Cd4Se3Te [P3m1]
functional: PET-MAD-S 1.6 (machine-learned potential)
lattice thermal conductivity at room temperature, averaged over x, y and z: 4.101 W/(m K)
κL (⊥ c, 300 K): 4.229 W/(m K)
κL,c(300 K): 3.845 W/(m K)
κl,avg (300 K, no isotope scattering): 4.160 W/(m K)

magnesium zinc oxide MgZn3O4 [P-43m]
functional: PET-MAD-S 1.6+D3(BJ) (machine-learned potential)
lattice thermal conductivity at room temperature, averaged over x, y and z: 37.75 W/(m K)
κl,avg (300 K, no isotope scattering): 41.41 W/(m K)

In3AlP4 [P-4m2]
functional: PET-OMat-S (machine-learned potential)
lattice thermal conductivity at room temperature, averaged over x, y and z: 30.10 W/(m K)
κL (⊥ c, 300 K): 34.22 W/(m K)
κL,c(300 K): 21.87 W/(m K)
κl,avg (300 K, no isotope scattering): 30.20 W/(m K)

Cu2GaAlS4 [I-4]
functional: PET-OMAD-S+D3(BJ) (machine-learned potential)
lattice thermal conductivity at room temperature, averaged over x, y and z: 8.468 W/(m K)
κL (⊥ c, 300 K): 8.495 W/(m K)
κL,c(300 K): 8.415 W/(m K)
κl,avg (300 K, no isotope scattering): 8.537 W/(m K)

silver scandium tin sulfide AgScSnS4 [Imma]
functional: DFT-r2SCAN
remark: doubtful
lattice thermal conductivity at room temperature, averaged over x, y and z: 2.195 W/(m K)

MgAg2SiTe4 [I-4]
functional: DFT-r2SCAN
remark: doubtful: two programs disagree under PBEsol
lattice thermal conductivity at room temperature, averaged over x, y and z: 1.038 W/(m K)
κL,c(300 K): 1.047 W/(m K)
κl,avg (300 K, no isotope scattering): 1.047 W/(m K)

zinc blende AlN
functional: PET-MAD-S 1.6 (machine-learned potential)
lattice thermal conductivity at room temperature, averaged over x, y and z: 293.8 W/(m K)
κl,avg (300 K, no isotope scattering): 294.2 W/(m K)
experiment: AlN (2H, P63mc): thermal conductivity = 2.85 W/(cm K)

tin silicide SnSi3 [P-3m1], +1.5% uniaxial strain along [0001]
functional: PET-OMAD-S (machine-learned potential)
lattice thermal conductivity at room temperature, averaged over x, y and z: 30.98 W/(m K)
κL (⊥ c, 300 K): 36.39 W/(m K)
κL,c(300 K): 20.14 W/(m K)
κl,avg (300 K, no isotope scattering): 33.97 W/(m K)